{"formula": "Sc2Zr3Ti3P4 (scandium zirconium titanium phosphide)", "sg": "Pmn2_1", "case": "2/2 SL", "xc": "DFT (r2SCAN)", "D_calc [g/cm³]": 5.110, "⟨dNN⟩ [Å]": 2.638, "cell length a [Å]": 3.766, "unit-cell edge length b [Å]": 7.500, "cell parameter along the c axis [Å]": 14.52, "Ti–neighbour distance averaged over the 5 closest atoms [Å]": 2.627}